Simulation summary

Nb(110) with adsorbed CO and no other surface species or termination layer, molecular adsorption, coverage 0.81 nm⁻² by rev-vdW-DF2 => shortest bond from adsorbate C to surface Nb 2.04 Å